DFT results

* beta-Si3N4 (space group P63/m), interstitial B, charge +1: DFT (PBEsol) (remark: its small supercell probably lowers the symmetry) B–N distance (4th nearest N atom) 2.41 angstrom, bond-stretching force constant k between B and its 4th closest N atom -2.6 eV/Å², B–N distance (5th nearest N atom) 2.50 angstrom, bond-stretching force constant k between B and its 5th closest N atom -2.6 eV/Å²